crystal; system; method; remark; initial-state chemical shift of the In 1s binding energy from its mean in the defect-free film [eV]; initial-state indium 1s core-electron binding energy minus that of the same atom without the defect [eV]
low-density non-crystalline InGaZnO₄ (mass density 4.75 g/cm³); "In atom (bonded to 5 O; 3.35 Å from the defect) at an O vacancy (charge +2; the missing O was bonded to 1 In, 1 Ga and 1 Zn; nearest metals Ga at 2.1 Å, In at 2.5 Å, Zn at 2.5 Å, In at 3.3 Å and Ga at 3.4 Å)"; r2SCAN; "not checked against measurements; a learned potential made the glass; without the cell's charged background, about 0.2 eV higher per unit of positive charge; with the core hole its sign may differ"; 0.34; 0.30